Calculated properties

When an isolated Na adatom on the clean (010) surface of NiSi (space group Pnma, shortest axis b) is calculated with transition-state theory on rev-vdW-DF2 with r²SCAN+rVV10's prefactor (remark: the same calculation in r2SCAN+rVV10 missed its lab check on barriers; the thin slab distorts; the surface is metastable, as it has a lower form), the rate constant k_hop(25 °C) per path, easiest direction is 1.4e+09 s⁻¹, the rate constant k_hop(100 °C) per path, easiest direction is 6.1e+09 s⁻¹, the rate constant k_hop(250 °C) per path, easiest direction is 3.3e+10 s⁻¹ and the rate constant k_hop(400 °C) per path, easiest direction is 8.5e+10 s⁻¹.
We ran GGA-PBEsol on the zinc-blende phase of Al0.67Sc0.33N in which hafnium substitutes for 4.17% of the cations and carbon for 4.17% of the anions (stress-free, Al30Sc16Hf2C2N46 SQS supercell, one configuration) (remark: not checked against measurements) and found that its unit-cell edge length a is 4.564 Å.
When the Co_i defect in cubic Ni3Si (Pm-3m) is calculated with optB86b-vdW on r²SCAN geometries, the μ(Co) is 0.45 Bohr magnetons.
When Ti2N (P42/mnm) (anti-rutile-type structure, in tension along [100], other stresses relaxed) is calculated with r²SCAN, the minimum Ti–N distance at maximum stress among atoms that are neighbors in the unstrained crystal is 2.01 Å and the length of the longest original Ti–N bond at the stress maximum is 2.62 Å.
We ran ωB97M-V/SMD//B3LYP-D4 with 12 explicit outer waters on the aqueous equilibrium [Co(SO4)(H2O)5]⁺ ⇌ [Co(SO4)(OH)(H2O)4] + H⁺ (ligand, in any protonation state: sulfate) (remark: this method missed its lab check; the method's mean absolute error on like measurements is 1.6 log units) and found that its pKa value at 25 °C is 5.4 and its standard Gibbs free energy of reaction at 25 °C is 30.8 kJ mol⁻¹.
We ran HSE on Fe on Hf's site in HfSiO4 (I41/amd) (charge 0, spin 3, about C1 symmetry, nucleus: Hf with 8 O at 2.07 to 2.29 Å, 3.83 Å from the atom with the most spin) (remark: the ground state is unsure) and found that its spin density integrated over the atom's Voronoi cell is -0.011 electrons, its PAW-sphere p spin population of the atom is -0.001 electrons and its d-orbital spin population in the atom's PAW sphere is -0.011 electrons.
We ran DD-r²SCAN on the O_i defect in cubic Y2O3 (Ia-3) (total magnetic moment 1 μB for q = -1 and 0 μB for q = -2) (remark: one charge is never the lowest (negative U); the host also self-traps holes; such values missed their lab check) and found that its free-to-bound emission linewidth at 0 K (hole capture in charge state -2) is 0.51 eV.
We ran r²SCAN on HSE06 geometries on the Li_Ga–Sn_Ga pair in GaN (charge 0, spin 1/2, about C1 symmetry, nucleus: Ga with 4 N at 1.93 to 1.95 Å, 1.94 Å from the atom with the most spin) and found that its CQ(⁶⁹Ga) is 10.8 MHz and its spin density integrated over the atom's Voronoi cell is -0.006 electrons.
We ran r²SCAN on Cd on Zn's site at the threading mixed (a+c) dislocation in ZnO (P63mc) (Burgers vector 1/3⟨11-23⟩, line along [0001], glide plane (1-100), lowest core structure found, one defect per 10.4 Å of line) and found that its nearest-neighbor distance of Cd at the dislocation core, charge state 0 is 2.19 Å, its net atomic charge of Cd at the dislocation core from Löwdin population analysis, charge state 0 is 1.42 e, its distance from the dislocation core center to the most stable site, q = 0 is 4.9 Å and its ΔV/V (Voronoi) of its most favorable site in the clean core (q = 0) is 7.2 %.
We ran GGA-PBEsol on the band of the antisymmetric Si-Cl stretch of Cl bonded to Si (2 modes per cell) at the reacting site after the step O-Si(SiCl3)Cl2* + H2O → O-Si(SiCl3)Cl(OH)* + HCl (earlier: Si2Cl6 binds at O-H and loses Cl as HCl; SiCl3 = trichlorosilyl) on amorphous InGaZnO4 slab bearing 6.9 OH per square nanometer of surface (computational cell 1.2 nm² in area) (remark: such values missed their lab check in r2SCAN+rVV10; one small patch, and a learned potential made the glass; another conformer than in r2SCAN+rVV10; the product may have lower forms) and found that its ω_harm (intensity-weighted mean) is 575 1/cm.
We ran LAK on r²SCAN geometries on an O atom (bonded to 3 Ga; to 3 Ga and 1 Zn without the defect; 2.21 Å from the defect) at an O vacancy (charge +2; the missing O was bonded to 3 In and 1 Ga; nearest metals In at 2.4 Å, In at 2.4 Å, In at 2.5 Å, Ga at 2.6 Å and Ga at 2.6 Å) in a-InGaZnO (In:Ga:Zn = 2:3:1) (remark: such values missed their lab check; a learned potential made the glass; includes a lasting rearrangement of the glass) and found that its ¹⁷O quadrupole coupling constant (C_Q) is 4.99 MHz.
We ran LAK on r²SCAN geometries on In2O3 in the Ia-3 structure with 1.56% substitution of In by Mo (4.8×10²⁰ cm⁻³) (r2SCAN cell dimensions of the dopant-free crystal, periodic neutral dopants on 6-coordinate sites with O ligands, local point group -3, spin-orbit effects excluded) (remark: not checked against measurements; another form is close in energy, and other methods may prefer it; dopant states pin the Fermi level, so the carrier count is an estimate) and found that its energy change from undoped to doped crystal for the lowest majority-spin sublevel of the conduction band minimum is 0.011 eV, its lowest majority-spin CBM sublevel spectral weight is 89 %, its energy shift upon doping of the second-lowest majority-spin level of the split conduction band minimum is 0.244 eV and its second-lowest split CB-edge level spectral weight, majority spin is 10 %.
We ran dielectric-dependent r²SCAN hybrid on r²SCAN geometries on substitutional Cd on the Si site at the 30° Shockley partial dislocation in cubic Si (Fd-3m) (Burgers vector 1/6⟨112⟩, line along ⟨110⟩, glide plane (111), core structure: glide set, with its core atoms paired along the line, one defect per 15.4 Å of line) (remark: the same calculation in r2SCAN missed its lab check) and found that its Eb to the dislocation (Eb > 0 attractive), EF at midgap, q_core = 0, q_bulk = -1 is 1.16 eV.
When thermal atomic layer deposition of W on W(110) from W(CO)6 and O3, with W(CO)6 dosed first (doses: 10 Pa for 2 s then 100 Pa for 10 s, with 5 s purges) is calculated with a mean-field microkinetic model on rev-vdW-DF2 (worse than guessing on published processes) (remark: this model missed its lab check; the growth of metal is probably false, as such processes give oxides; the model has no sink for the precursor's carbon, so any that stays limits growth; saturation is unsure, as dense layers rebuild the surface; self-limited growth, with solid W17O47 favoured), the net W deposition per ALD cycle at 200 °C is 1.8 atoms/nm² and the net W deposition per ALD cycle at 300 °C is 2.3 atoms/nm².
When the Ta_Hf–N_i pair in monoclinic HfO2 (P21/c) (lowest formation energy configuration for each q) is calculated with r²SCAN (remark: not checked against measurements), the relaxation volume ΔV_rel of the 0 charge state is 5.1 Å^3, the rate of change of formation energy with (001) in-plane biaxial tensile strain at charge 0 is 76 meV/% and the strain derivative of the defect formation energy under uniaxial tension along [100], charge state 0 is -27 meV/%.
When SiHF2-SiH3 + OH⁻ + N(CH3)4⁺ (aqueous Si–Si cleavage, Si cluster model) (3 more waters included explicitly, 1 mol dm⁻³ etchant with its components already associated, proceeds associatively, not by the lowest path found) is calculated with r²SCAN-D4/SMD//B3LYP-D4 (remark: this method missed its lab check; rough, as a constrained structure stands in for a saddle), the Gibbs energy of activation at 25 °C taken as the largest increase from the reactants or any preceding minimum is 51.0 kJ mol⁻¹.
When zirconium-doped Zn2SnO4 (P4122) (Zr on 3.12% of Zn sites, 7.7 × 10²⁰ Zr atoms per cm³) (r2SCAN cell dimensions of the dopant-free crystal, periodic neutral dopants on 6-coordinate sites with O ligands, local point group 2, spin-orbit effects excluded) is calculated with r²SCAN (remark: the same calculation in HSE06 missed its lab check; another form is close in energy, and other methods may prefer it), the Fermi energy EF above the valence-band maximum (VBM) is 3.340 eV, the absorption-edge blueshift is 1.327 eV, the electron conductivity effective mass is 0.481 m_0 and the ωp (unscreened) is 2.10 eV.
We ran HSE06 on r²SCAN geometries on a Zn atom (bonded to 5 O at 2.01 to 2.11 Å) in a-InGaZnO (In:Ga:Zn = 3:2:1) (undefected host, quenched structure no. 7) (remark: such values missed their lab check; a learned potential made the glass) and found that its ⁶⁷Zn NQCC (C_Q) is 18.6 MHz.
When gaseous Ag(PMe3) (name: (trimethylphosphine)silver) is calculated with binary-encounter-Bethe (BEB) theory on G0W0 levels//ωB97X-D3(BJ) (remark: not checked against measurements), the total ionization cross section at an incident electron energy of 8 eV is 1.57 Å², the total ionization cross section at an incident electron energy of 10 eV is 2.44 Å², the total ionization cross section at an incident electron energy of 12 eV is 3.47 Å², the total ionization cross section at an incident electron energy of 15 eV is 5.60 Å², the total ionization cross section at an incident electron energy of 20 eV is 9.84 Å² and the total ionization cross section at an incident electron energy of 30 eV is 15.5 Å².
When Ge migration by the interstitial mechanism in rhombohedral LaAlO3 (R-3c) (path: the lowest for long-range travel, charge 0) is calculated with HSE (remark: depends on the cell's size; not checked against measurements), the Em is 1.92 eV.
When Si–O bond cleavage in Si(OH)2F-OSiH3 (a cluster model of SiO2) by OH⁻ in aqueous solution (associative pathway, 6 additional explicit waters, etchant concentration 1 mol/L) is calculated with LC-ωPBE-D3(BJ)/SMD//B3LYP-D4 (remark: this method missed its lab check), the G(reactant complex) − G(separated reactants) at 25 °C is -30.5 kJ mol⁻¹, the first transition-state free energy referenced to the reactants at infinite separation (silicon–oxygen bond formation, 25 °C) is 16.1 kJ mol⁻¹, the Gibbs free energy of the first intermediate (adduct) relative to the separated reactants at 25 °C is 13.2 kJ mol⁻¹, the ΔG(separated reactants → adduct Int2) at 25 °C is 26.9 kJ mol⁻¹, the ΔG(INT3, adduct) vs. separated reactants at 25 °C is -27.6 kJ mol⁻¹ and the G_rel of the 4th TS (Si–O bond-breaking step, 25 °C, separated reactants as reference) is 11.7 kJ mol⁻¹.
When the reaction Ni(CH2CHCH2)(Cp)* → Ni(CH2CHCH)(Cp)* + H* on Ni-terminated δ-Ni2Si(100) (axes b < a < c) precovered with 3.8 Cl per nm² (1.05 nm² cell) is calculated with rev-vdW-DF2 (remark: this method missed its lab check on clean surfaces' barriers; the barrier may be too high, as the path starts above the reactants' lowest state; the layer rearranges into a higher form than its reference, and a lower one may exist; it binds differently on the clean surface), the ΔEa,app (covered − clean), with gas-phase reference states is 0.99 eV.
When an Al atom (bonded to 1 C at 2.17 Å, 5 Ti at 2.90 to 3.06 Å and 1 Hf at 3.33 Å; bonded to the added C; in the electrode's outer plane) at C on O's site (0.4 Å outside the electrode's outer plane) in a stack of HfO2 (amorphous) contacted on both sides by Ti3AlC(001) is calculated with r²SCAN ΔSCF (remark: atoms' shifts narrowly missed their lab check; one small model of the interface; includes a wider rearrangement of the stack; atoms move off their sites; the stack's own moments are left out; the frozen core made Al's shifts 12% off in test molecules), the Al 2p binding energy shift with respect to the same atom without the defect is -0.26 eV.
We ran rev-vdW-DF2 on PH2* on Al/Cu-terminated η2-CuAl(001), Miller indices in the b < c < a setting and found that its net charge of the adsorbed species by Bader analysis is -0.79 e, its work function change upon adsorption at one adsorbate per 1.23 nm² is -0.09 eV and its ω_max of the adsorbate (harmonic) is 2293 1/cm.
We ran r²SCAN+rVV10 on antipolar orthorhombic (Pbca) ZrO2 doped with 6.25 cat.% Mg, charge-compensated by oxygen vacancies on 3.12% of the O sites (+2% biaxial strain relative to the polar phase's (111) plane, lowest-energy orientation for this phase, one Zr30Mg2O62 SQS cell) and found that its average Bader charge of Mg is 1.77 e, its average Bader charge of Zr is 2.68 e and its average Bader charge of O is -1.35 e.
When an O atom (bonded to 1 In and 2 Ga; 3.89 Å from the defect) at an O vacancy holding two H (charge 0; as two H on metals; the missing O was bonded to 4 In; nearest metals In at 2.1 Å, In at 2.2 Å, In at 2.5 Å, In at 2.5 Å and Ga at 3.6 Å) in a-InGaZnO (In:Ga:Zn = 3:1:2) is calculated with r²SCAN (remark: such values missed their lab check; a learned potential made the glass), the ¹⁷O quadrupole coupling constant (C_Q) is 4.97 MHz and the asymmetry ηQ of the quadrupole coupling tensor is 0.77.
When the dissociation of SiF4* into SiF3* and F* on the Si-terminated Mo3Si(110) surface precovered with 14.8 Si atoms/nm² (slab area 1.35 × 10⁻¹⁴ cm² per cell) is calculated with harmonic transition-state theory on rev-vdW-DF2 (remark: this method missed its lab check on clean surfaces' barriers; the layer has a lower arrangement that the search missed), the log₁₀ of the forward rate constant kf (s⁻¹) at 200 °C is 0.4, the log₁₀ of the forward rate constant kf (s⁻¹) at 300 °C is 2.3, the log₁₀ of the forward rate constant kf (s⁻¹) at 400 °C is 3.7 and the log10 of the reaction probability per gas-surface collision at 300 °C is -10.6.
We ran HSE on the Li_i defect in HfZrO4 (P21) (ordered alloy) (remark: the carriers may be the host's own; a lower state may be missing; this method missed its lab check on levels) and found that its ZPL position for hole capture by a center of charge 0 is 5.11 eV, its structural relaxation energy after a defect of charge 0 captures a hole is 1.01 eV, its ⟨ħω⟩ (h⁺ capture, initial q = 0) is 67 meV, its lower limit of the Huang-Rhys parameter for hole capture at q = 0 is 15.0, its classical activation barrier to radiationless hole capture at a centre of charge 0 is 4.16 eV and its emission maximum assuming radiative hole capture by a center of charge 0 is 4.10 eV.
When an O atom (neighbours Ga at 1.87 Å (which has 4 O), Zn at 2.04 Å (4 O), In at 2.14 Å (5 O), In at 2.38 Å (6 O)) in amorphous In-Ga-Zn oxide (In:Ga:Zn = 2:1:2) (defect-free, quenched sample 5) is calculated with LAK ΔSCF on r²SCAN geometries (remark: not checked against measurements; a learned potential made the glass), the O 1s BE shift vs. mean O BE of the defect-free film is 0.76 eV.
When the reaction TiCp2* → Ti(cyclo[CCHCHCHCH])(Cp)* + H* on Si-terminated C49-TiSi2(021) (axes a < c < b) is calculated with harmonic transition-state theory on rev-vdW-DF2 (remark: this method missed its lab check on barriers; the surface itself rearranges), the log₁₀ of the forward rate constant kf (s⁻¹) at 200 °C is 11.6, the log₁₀ of the forward rate constant kf (s⁻¹) at 300 °C is 11.9, the log₁₀ of the forward rate constant kf (s⁻¹) at 400 °C is 12.0 and the log₁₀(k_−1/s⁻¹), reverse step, per site with θ = 1 for each reacting adsorbate, T = 300 °C is 1.2.
We ran PBEsol on r²SCAN geometries on vacancy-mediated migration of Si in tetragonal NbAl3 (I4/mmm) (substitutional on the Al site, paired with an Al vacancy, chemical potentials limited by the elemental phases or spontaneous vacancy formation, competing compounds neglected) (remark: the same calculation in r2SCAN missed its lab check; diffusion in real samples may be far faster) and found that its Ea for diffusion, equilibrium cv, Nb-rich is 2.49 eV and its Ea for diffusion, equilibrium cv, Al-rich is 3.06 eV.
We ran r²SCAN+rVV10//rev-vdW-DF2 on SiH2Cl2* → SiH2Cl* + Cl* on the Si-terminated tetragonal WSi2(112) surface with 4.8 CH3/nm² preadsorbed (slab area 1.24 × 10⁻¹⁴ cm² per cell) (remark: the same calculation in rev-vdW-DF2 missed its lab check on clean surfaces' barriers; the surface itself rearranges; the layer rearranges into a higher form than its reference, and a lower one may exist; the barrier may be too high, as the path starts above the reactants' lowest state) and found that its reverse reaction barrier with respect to separately adsorbed products is 1.33 eV.